Simulation summary

## rutile tin(IV) oxide (001) surface [P42/mnm], 8.0-Å-thick slab
DFT-LDA results
IP: 6.56 eV
experiment: SnO2 (P42/mnm): ionisation energy 7.9 eV (valence band maximum relative to vacuum)

## ordered Sc0.5In0.5N (110) surface [P4/mmm], 9.1-Å-thick slab
WC results
IP: 3.82 eV